Formula; Space group; System; Method; Remark; VBM depth below vacuum [eV]
NbMoVS6; -; Va_{S} (q = 0) center (next to 1 Mo and 2 Nb) in a sheet, 27 atoms per supercell; LDA; doubtful; 6.17
orthorhombic BaRbBr3; Pmmn; (100) surface, 4.9-Å-thick slab; vdW-DF3-opt2; -; 6.59